DFT results

LDA run on BrI in Cmcm, -3% biaxial strain in the (001) plane, other dimensions held (remark: doubtful) finished: mh* (harmonic average over directions) = 1.544 m0
PBEsol run on Al₂Te₃ in I4₁md, +3.6% strain along the [110] axis, no transverse cell relaxation finished: energy relative to the unstrained structure = 4.668 meV/atom, longitudinal stress in uniaxial tension (+) or compression (−) = 1.202 GPa
MACE-MPA-0 (machine-learned potential) run on TaMn2Ga in Fm-3m finished: volume per atom = 13.8 Å3/atom
r²SCAN run on Ag8Ge in I4/mmm finished: calculated VBM–CBM gap = 0.00 eV
WC run on Lu₃Ru₂Pt in P4/mmm finished: calculated VBM–CBM gap = 0.00 eV
HISS run on IrFeZn₆ in Pmm2 (remark: not the ground state) finished: net magnetization = 0.34 μB per atom
BEEF-vdW run on Ti₃Te₂Se in C2/m finished: DOS within ~0.4 eV of EF = 0.817 states/eV per atom
r²SCAN run on SrTiH₄ in R3̄m finished: DOS within ~0.2 eV of EF = 0.336 states/eV per atom, Hill shear modulus = 39.64 GPa, E_Hill = 100.3 GPa, elastic stiffness constant C11 = 108.2 GPa, elastic stiffness constant C12 = 49.66 GPa, elastic stiffness constant C13 = 40.21 GPa
PBEsol run on La4MoSbSe2 in P2/m finished: longitudinal sound velocity vl (polycrystalline) = 3.836 km/s, transverse acoustic velocity vT in polycrystalline form = 2.044 km/s, Debye characteristic temperature from elastic data = 220.2 K
HSE06 run on Cs₂Na₂HfS₄ in C222 finished: calculated VBM–CBM gap = 3.95 eV
PET-OMat-S (machine-learned potential) run on ScIrCoGe in F4̄3m, constrained to the ScIrCoSn lattice finished: bulk modulus = 120 GPa
vdW-DF-cx run on Sr₃W₂N₆ in I4/mmm, constrained to the Ca₃W₂N₆ lattice finished: calculated VBM–CBM gap = 0.00 eV
PBEsol run on LaPtIn4Ga2 in P4/mmm, -1.5% biaxial strain in the (001) plane finished: DOS within ~0.2 eV of EF = 0.269 states/eV per atom, energy relative to the unstrained structure = 3.966 meV/atom, average in-plane normal stress (+ tensile, − compressive) = -1.813 GPa
SevenNet-l3i5 (machine-learned potential) run on MgBe₂Zn₂S₅ in R3m, -3% equibiaxial strain in (101̄0) finished: energy relative to the unstrained structure = 14.52 meV/atom, average in-plane normal stress (+ tensile, − compressive) = -4.261 GPa
HSE06 run on Ruddlesden–Popper Sr3Ti2O7 in I4/mmm, -1.5% biaxial strain in the (110) plane finished: calculated direct band gap = 3.695 eV
rev-vdW-DF2 run on WV2S2Se4 in P3m1, +1.5% shear strain between [11-20] and [1-100] finished: DOS within ~0.2 eV of EF = 0.319 states/eV per atom, spin polarization near the Fermi level = -6.19 %, maximum local spin moment = 0.804 μB, energy relative to the unstrained structure = 0.821 meV/atom, τ_shear = 0.879 GPa
HSE06 run on CoPd₄Ni₂Ag in P4mm finished: net magnetization = 0.72 μB per atom
WC run on CrAlF₆ in P4/mmm, FM configuration finished: volume per atom = 12.8 Å3/atom
r²SCAN run on NiAu in R-3m, on the lattice of PdAu (remark: doubtful) finished: net magnetization = 0.35 μB per atom
HSE12 run on beta-acetonitrile (C₂H₃N) finished: calculated VBM–CBM gap = 8.69 eV
PBEsol run on Sc4FeAl3 in P4/mmm, +1.6% biaxial strain in the (001) plane finished: volume per atom = 17.9 Å3/atom
PBEsol run on MgSc₂Fe in P4/mmm (remark: without LO-TO splitting) finished: ω_max(Γ) = 284 cm⁻¹
r²SCAN run on Gd₃FeIn in Pm3̄m (remark: doubtful) finished: volume per atom = 27.8 Å3/atom
r²SCAN run on Y₂SiCrO₈ in I4̄, at 4 GPa finished: volume per atom = 11.1 Å3/atom
r²SCAN run on C₁₂H₁₄N₄O₆Zn in P1̄ finished: electron band mass = 1.77 m0
BEEF-vdW run on HgZnSSe in P6₃mc (remark: doubtful: the gap is so narrow that the bands may be inverted) finished: mh* (harmonic average over directions) = 0.079 m0
LDA run on Pd₅Cu₃ in P6₃/mcm (remark: doubtful: it includes the strain energy of another functional's geometry) finished: energy per atom referenced to the P4/mmm structure = 142.7 meV/atom
PBEsol run on Pt₄Cu₃ in I4/mmm finished: bulk modulus = 233 GPa
r²SCAN run on GaBN₂ in R3m finished: calculated VBM–CBM gap = 3.34 eV
SOGGA11 run on MgLa₂CoO₆ in R3̄, +1.6% strain along the [0001] axis, no transverse cell relaxation finished: net magnetization = 0.10 μB per atom
HSE06 run on RbAlAsH in P63mc finished: volume per atom = 23.3 Å3/atom
PBEsol run on HgAlInS2Te2 in C2 finished: enthalpy of formation = -0.46 eV per atom